Simulation summary

orthorhombic InAlRhIrFe2Hf2 (I212121, No. 24) | HSE06 | mixing enthalpy with respect to P-4m2 Hf2Fe2IrRhAl2 and P-4m2 Hf2Fe2IrRhIn2 4.200 meV/atom